First-principles data

| Formula | Symmetry | Case | Method | Remark | Result |
|---|---|---|---|---|---|
| diamond-cubic Ge | Fd-3m | interstitial Cu, in its lowest form at each charge | DFT (r2SCAN) | - | isotropic elastic dipole in charge state +1 with the Fermi level at the VBM (positive for lattice expansion) 4.2 eV |
| N_Si in PtSi(011) (Si termination, depth 1.9 Å) | - | b < a < c setting, N relaxes off-site | rev-vdW-DF2 | this method missed its lab check on pure metals; metastable, as a structure with a displaced host atom lies lower; reference state: a whole plane shifted sideways, so it may depend on the slab's size | E_segr from a like site at 5.1 Å depth to this site (negative if exothermic) 0.02 eV |
| isolated Ti⁰–Ir⁰ atom pair | - | pair energy minus the sum of the isolated-atom energies, lowest state found | scalar-relativistic PBE0 | not checked against measurements; lacks spin-orbit coupling, which matters here | interaction energy at a separation of 1.6 Å -0.395 eV; interaction energy at a separation of 1.8 Å -3.901 eV |
| clean (101̄0)-oriented InN surface | - | reaction Zn (adatom) + In (top layer) → Zn (top layer) + In (adatom) (an adatom's exchange into the top layer), surface supercell of 1.61 nm² | HSE06-D3(BJ)//r²SCAN+rVV10 | not checked against measurements | ΔE‡ 0.98 eV; barrier for the reverse reaction 1.63 eV |
| isolated Zn⁰–Tl⁰ atom pair | - | pair energy minus the sum of the isolated-atom energies, lowest state found | scalar-relativistic ωB97M-V | not checked against measurements | interaction energy at a separation of 0.8 Å 518.8 eV; interaction energy at a separation of 0.9 Å 322.6 eV; interaction energy at a separation of 1 Å 205.7 eV |
| (100)-(2×1) Si₀.₅Ge₀.₅ with one Cl on each dimer atom | - | etch step Cl2(g) → Cl (held as an anion, near the surface but with no covalent bond to it) + Cl (on the site's own Si and its neighbour Ge), with the surface's Si-Ge (the named bond) parted (the first reaction of Cl2 near the Si-Ge dimer bond of (*Ge)(*GeCl)(*Si)SiCl), cell area 1.22 nm² | rev-vdW-DF2//r²SCAN+rVV10 | r2SCAN+rVV10 missed its lab check on barriers; another bond may react more easily; one random arrangement of the alloy | intrinsic activation energy (relative to the adsorbed reactant) 0.44 eV; transition-state energy relative to the separated reactants 0.25 eV; reverse activation barrier, Ea,rev 0.52 eV; overall activation energy, taken as the largest climb from any state to a later one 0.44 eV |
| Ti7Cl16 | Pnnm | - | RPBE//rev-vdW-DF2 | not checked against measurements; open d shells are described poorly without a U | ΔHf(298 K) from Ti(s) and Cl₂(g, 1 bar), harmonic approximation -1.424 eV/atom |
| Au₂Bi | Fd3̄m | after r2SCAN structural relaxation | hybrid DFT (HSE06) | - | ρ₀λ product (constant mean free path approximation) 21.9 ×10⁻¹⁶ Ω m² |
| an adlayer of vtms on Cu(111) | - | 1.41 nm² cell, vtms: vinyltrimethylsilane, SiC5H12 | rev-vdW-DF2 | not checked against measurements; at best metastable in rev-vdW-DF2 | average E_ads at 2.8 adsorbates/nm², negative for exothermic adsorption -0.55 eV |
| MoP | P6̄m2 | hydrogen at an interstitial site (Hᵢ), most stable position, H coordination: 3 Mo | DFT (r2SCAN) | - | shortest H-Mo interatomic distance 1.88 Å; H offset from the nearest ideal Mo position 1.87 Å |
| gas-phase reaction HCOOH → HCO + OH | - | - | a collision-limit estimate on r²SCAN-D4//PBE0-D3(BJ) with Lindemann falloff | not checked against measurements | log10 of the upper-bound first-order rate constant (s⁻¹) at 300 °C under 100 Pa of N₂ -26.4 |
| gas-phase dissociative ionization e⁻ + MgCl(NEt2) → MgCl⁺ + NEt2 + 2 e⁻ | - | - | r²SCAN-D4//ωB97X-D3(BJ) | not checked against measurements | thermochemical onset at 0 K 10.54 eV |
| rutile TiO₂ with 1 Ti replaced by Ge in a supercell of 8 formula units | - | (110)-oriented film, in-plane lattice parameters fixed to those of SnO₂, space group P1 | DFT (PBEsol) | not checked against measurements; for one orientation of the dopants | lowest zone-centre optical mode frequency (24-atom cell, LO–TO splitting neglected) 67 cm-1; highest optical phonon frequency at q = 0 (24-atom cell, no non-analytical correction) 798 cm-1 |
| sixth intermediate in the aqueous cleavage of the Si-N bond of Si(NH2)2(OH)-NHSiH3 (a cluster model of silicon nitride) by water (helped by H2PO4⁻) | - | 3 further explicit waters, etchant at 1 mol/L, associative path; at this point: adduct | ωB97M-V/SMD//B3LYP-D4 | - | WBI of the Si–N bond to the leaving group 0.74; central Si atomic charge (IAO) 1.75 e; IAO partial charge of the leaving nitrogen atom -1.18 e |
| HfZrO4 | Pc | C on O's site next to Mg on Hf's site, polar orthorhombic phase, Hf and Zr in alternate (001) planes, charge +2, at a 3-fold site of O, C1 symmetry | HSE06 at r²SCAN's lattice | - | average C–O bond length over 2 bonds to the defect C 1.298 Å |
| Pd2Ga | Pnma | r2SCAN structure, axes b < a < c | HSE06 + Boltzmann transport with a constant mean free path | the same calculation in r2SCAN missed its lab check | 295 K ordinary Hall coeff. (low field, B along a, − for electrons, + for holes) 0.846 ×10⁻¹⁰ m³/C; normal Hall coefficient at 295 K (low field along b, negative for n-type conduction) 0.261 ×10⁻¹⁰ m³/C; weak-field ordinary Hall constant at 295 K for a c-axis field (positive if hole-like) 0.606 ×10⁻¹⁰ m³/C; ordinary Hall effect (OHE) coefficient averaged over orientations at 295 K (weak field, negative for electrons) 0.571 ×10⁻¹⁰ m³/C |
| gas-phase abstraction Ni(tmeda)Cl2 + OH → Ni(CH3N(CH3)CH2CHN(CH3)CH3)Cl2 + H2O | - | tmeda: tetramethylethylenediamine | transition-state theory with Eckart tunneling on ωB97M-V//ωB97X-D3(BJ) | not checked against measurements; spin-contaminated | common logarithm of the limiting high-pressure reaction probability per collision at 100 °C -10.8; common logarithm of the limiting high-pressure reaction probability per collision at 200 °C -9.6; common logarithm of the limiting high-pressure reaction probability per collision at 300 °C -8.7; common logarithm of the limiting high-pressure reaction probability per collision at 400 °C -8.1 |
| SiH₂OH(a) → SiHOH(a) + H(a) on the Mo(321) facet | - | - | r²SCAN+rVV10//rev-vdW-DF2 | the same calculation in rev-vdW-DF2 missed its lab check | reaction barrier measured from the adsorbed reactant 0.07 eV |
| aqueous [CuI(H2O)3] | - | distorted tetrahedral, singlet | ωB97M-V/SMD//B3LYP-D4 with no outer waters | - | E_HOMO -8.079 eV; lowest virtual orbital energy εL (possibly a diffuse state) 0.544 eV; implicit solvation energy -114.0 kJ/mol; magnitude of the dipole moment 11.09 D |
| aqueous-phase hydrolysis of the Si-N linkage by water in the Si(OH)₃-N(CH₃)₂ cluster representing SiCN | - | in pure water, 3 extra waters treated explicitly, associative pathway other than the most favorable one found | ωB97M-V/SMD//B3LYP-D4 | this method missed its lab check; ωB97M-V's Si-N barriers are far below those from measured etch rates | ΔG‡ at 25 °C (maximum rise in G from the reactants or any prior minimum) 49.3 kJ/mol |
| Li_i in amorphous Ta₂N | - | largest interstitial voids as initial sites, relaxed, arithmetic mean over sites | PBEsol on r²SCAN geometries | the same calculation in r2SCAN missed its lab check; a learned potential made the glass; the glass settled further at some sites; other atoms move most in some hops; single hops understate the barrier to diffusion | activation energy of the lowest-barrier elementary jump 1.41 eV; insertion energy at the transition state of the easiest hop, with respect to bulk Li 1.12 eV |
| gaseous V(OiPr)2⁺ | - | triplet, cation of: diisopropoxovanadium | ωB97M-V//ωB97X-D3(BJ) | the singlet is spin-contaminated, so the true gap is probably about twice this | E(singlet) − E(triplet) 0.43 eV |
| gaseous BMe2(NCO) | - | name: (isocyanato)dimethylborane | ωB97M-V without VV10//ωB97X-D3(BJ) | - | total dipole moment 2.09 D |
| monoclinic P21/c HfO₂ with 6.25% cation-site Pr doping and 1.56% of O sites vacant for charge compensation | - | relaxed lattice parameters and positions (zero stress), one Hf₃₀Pr₂O₆₃ SQS, no configurational averaging | r²SCAN+rVV10 | not checked against measurements | isotropic aggregate bulk modulus, (KV + KR)/2 169 GPa; Hill shear modulus, GH 96 GPa |
| wurtzite Al0.67Sc0.33N with Hf on 4.17% of the cation sites and C on 4.17% of the anion sites | - | stress-free, one quasi-random Al30Sc16Hf2C2N46 cell | r²SCAN+rVV10 | - | crystallographic density 3.779 g/cc; effective frequency of polar phonons polarised perpendicular to c 607 cm-1; effective polar phonon frequency parallel to c 456 cm-1 |
| second intermediate in the aqueous cleavage of the Si-Si bond of SiH2(OH)-Si(OH)3 (a cluster model of silicon) by F⁻ | - | 3 further explicit waters, etchant at 1 mol/L, associative path; at this point: with the bond broken and a new group on the center | B3LYP-D4/C-PCM | - | Si–Si distance to the leaving group 4.255 Å; length of the new Si-F bond 1.638 Å; angle between the newly bound group and the leaving group at the reaction center 100 ° |
| amorphous In-Ga-Zn-O (In:Ga:Zn = 1:3:6) | - | Zn atom (bonded to 4 O; 3.33 Å from the defect) at interstitial H (charge -1; as H on metal; nearest metals Zn at 1.7 Å, In at 1.8 Å, In at 2.7 Å, Zn at 3.3 Å and In at 3.4 Å) | DFT (r2SCAN) | such values missed their lab check; a learned potential made the glass; usually not the lowest form at this charge | ⁶⁷Zn quadrupole coupling constant (C_Q) 31.8 MHz; quadrupolar asymmetry 0.15 |
| O vacancy decorated with 2 F atoms near the amorphous Al₂O₃/amorphous InGaZn₄O₇ interface | - | 0.1 Å from interface 1 on the amorphous Al₂O₃ side | DFT (r2SCAN) | one site in one model; a nearby site is lower; a lower state of another sort isn't counted; a lower structure may be missing; not checked against measurements | EB (bound if positive) relative to 2 separate interstitial F atoms at 3.7 Å in a-Al₂O₃, for EF = E_VBM(a-InGaZn₄O₇) 3.20 eV; Eb (positive = bound) vs. 2 isolated interstitial F atoms 3.7 Å into a-Al₂O₃, EF at midgap of a-InGaZn₄O₇ 3.20 eV; F binding energy, positive when bound, referenced to 2 separate F_i 3.7 Å into a-Al₂O₃, EF at the CBM of a-InGaZn₄O₇ 3.20 eV |
| NaBa₂O | Cmme | r2SCAN-relaxed structure, a < c < b | LAK + Boltzmann transport with a constant mean free path | not checked against measurements; without dispersion, so weakly bound layers or chains may lie too far apart | Δρ⊥/ρ0 (orbital, averaged over three axes, Bλ = 100 T·nm) 1.9 %; Δρ⊥/ρ0 (orbital, averaged over three axes, Bλ = 1000 T·nm) 48 %; orbital Δρ/ρ (B ∥ I, three-axis average, Bℓ = 100 T nm) 0.83 %; orbital Δρ/ρ (B ∥ I, three-axis average, Bℓ = 1000 T nm) 18 % |
| amorphous In-Ga-Zn-O (In:Ga:Zn = 5:1:3) | - | In atom (bonded to 5 O; 3.46 Å from the defect) at an O vacancy holding two H (charge 0; as two H on metals; the missing O was bonded to 3 In and 1 Zn; nearest metals In at 2.0 Å, In at 2.5 Å, Zn at 2.5 Å, In at 2.7 Å and In at 2.8 Å) | LAK on r²SCAN geometries | such values missed their lab check, which had only other elements; a learned potential made the glass; includes a lasting rearrangement of the glass | ¹¹⁵In nuclear quadrupole coupling constant (C_Q) -175 MHz |
| gaseous InH3(NCMe)⁺ | - | doublet, in loosely held pieces, cation of: (acetonitrile)trihydridoindium | ωB97X-D3(BJ) | - | q_Hirshfeld(In) 0.68 e; Hirshfeld spin on In 0.16 |
| GaSb | F-43m | Cd on Ga's site at the antiphase boundary on (110), charge -1 | r²SCAN (VASP) | - | Bader charge of Cd at the site nearest the fault plane 0.2 e; minimum Cd–Ga separation for the site nearest the fault plane 2.508 Å; off-center displacement of Cd at the site closest to the fault plane 0.04 Å; Q_Bader(Cd), far from the fault 0.3 e; d_min(Cd–Sb) far from the fault 2.752 Å; off-center displacement of Cd far from the fault 0.01 Å |